Simulation summary

r2SCAN run on AlCo4La [Cmmm, no. 65], (100) surface finished: specific surface energy = 1.64 J/m²
r2SCAN run on Al8Mn3Nb [Pmmm, no. 47], nonmagnetic calculation finished: calculated density = 4.76 g/cm³, E_coh per atom = 3.85 eV/atom, N(EF) = 1.225 per eV per atom
r2SCAN+U run on RuFeMnO6 [Pmn2_1, no. 31] finished: calculated density = 5.62 g/cm³, energy above the convex hull of competing phases = 17 meV atom⁻¹, N(EF) = 0.15 per eV per atom
r2SCAN run on GeSe2S [Cc, no. 9], (20-1) surface finished: specific surface energy = 0.36 J/m²
r2SCAN run on CuNb5B3 [Pmmn, no. 59] finished: E_form = -0.55 eV/atom
r2SCAN+rVV10 run on VLaP2 [Cm, no. 8] finished: atomic volume = 20.8 Å³/atom
r2SCAN run on CdHf3B4 [P3m1, no. 156], (0001) surface finished: specific surface energy = 1.03 J/m²
r2SCAN+rVV10 run on Zn3O2S [P1, no. 1] finished: E_form = -1.40 eV/atom
r2SCAN+rVV10 run on Rb3UTe4 [P2/c], (011) surface finished: specific surface energy = 0.33 J/m²
r2SCAN run on Al5Mn2 [P4/mbm, no. 127], (210) surface finished: E_vac − EF = 4.35 eV
r2SCAN run on Y7B [Pmmn] finished: calculated bandgap = 0.00 eV
r2SCAN run on SnNbTi2 [P4_2/mmc, no. 131], (212) surface finished: specific surface energy = 1.88 J/m²